## monoclinic Ta2O5 (tantalum(V) oxide) in Cm, monoclinic, N substitutional on O (N(O)), at (0.32, 0, 0.16), Wyckoff 2a
HSE06 results
remark: further charges may be stable
transition level above valence band (+3/+1): 1.85 eV
transition level below conduction band (+3/+1): 2.79 eV
transition level above valence band (+1/-1): 2.11 eV
transition level below conduction band (+1/-1): 2.53 eV